Calculated properties

When In2Al5GeSb6 (P1) (far pair) is calculated with r²SCAN (remark: doubtful: the cells may differ in a second way, such as a distortion that only some of them made, so their differences needn't come from the stated change), the calculated widest gap in the density of states around E_F is 1.134 eV.
When Ga2Al3O8 (C2/m) is calculated with MACE-MPA-0 (machine-learned potential), the minimum optical phonon frequency ω_min at the Γ point (imaginary modes negative) is 147.9 cm⁻¹.
We ran r2SCAN+SOC on LaYS3(010) surface (P21/m, no. 11) (thickness t = 11.9 Å) and found that its electron affinity χ is 3.7 eV.
We ran r²SCAN on a silver atom occupying a platinum lattice site (Ag_{Pt}) in Sc4Pt2PdCu (R-3m, no. 166) (1 out of 8) and found that its lattice constant a is 4.639 Å, its unit-cell edge length c is 22.74 Å, its mean dopant-site bond length (CN = 8) is 2.892 Å and its atomic volume change ΔΩ/Ω_0 is 0.760 %.
We ran PBEsol+D3(BJ) on LiBeAs (P63mc, no. 186) and found that its directional harmonic mean hole mass ⟨1/m_h*⟩⁻¹ is 0.224 m_0.
We ran r²SCAN on rock-salt InSe (Fm-3m) and found that its volume is 25 Å^3/atom.
We ran HSE06 on SrPd2InSn(100) surface (P4/nmm, no. 129) (thickness t = 4.7 Å) and found that its calculated band gap is 0.0 eV.
We ran r2SCAN+SOC on the (010) surface of La2YRhPd2Sn3 (Amm2) (13.1 Å film) (remark: doubtful: it includes the strain energy of another functional's geometry) and found that its surface formation energy is 1.1 J m⁻².
We ran N12-SX on InAl3P2Sb2(11-20) surface (R3m, no. 160) (thickness t = 6.3 Å) and found that its electron affinity χ is 4.6 eV.
We ran HSE06 on CsLiMgS2(100) surface (I-4m2, no. 119) (thickness t = 4.2 Å) and found that its calculated minimum vertical band gap is 3.803 eV.
We ran BEEF-vdW on Si4SOSe6 (Cm, no. 8) and found that its conduction-band effective mass is 1.02 m_0.
When InSbSe2(10-10) surface (R-3m, no. 166) (thickness t = 12.0 Å) is calculated with HSE12s, the electron affinity χ is 4.2 eV.
When MgCo2B2(100) surface (I4/mmm, no. 139) (thickness t = 6.9 Å) is calculated with LDA (remark: doubtful: it includes the strain energy of another functional's geometry), the surface formation energy is 2.9 J m⁻².
When an Al-on-Bi substitution in BiO$_2$Y$_2$ (I4/mmm) (1 in 5) is calculated with PBEsol, the DOS near E_F (about ±0.4 eV) is 0.239 states/eV per atom.
When YBi3O4Se2 (Amm2) is calculated with LDA, the conduction-band effective mass is 0.35 m_0.
We ran HSEsol on an atomically thin sheet of SbGaTe3 (P21/m, no. 11) (layer count 2) and found that its ionisation energy is 5.0 eV.